First-principles data

strontium gold nitride (Sr6AuN) [C2/m] was studied in DFT (r2SCAN), where its lattice constant a equals 7.332 Å, its lattice constant b equals 12.67 Å and its lattice constant c equals 7.161 Å.

copper zinc gallium sulfide (Cu2ZnGa2S5) [Cm] was studied in DFT (PBEsol), where its volume equals 18.5 Å³ per atom.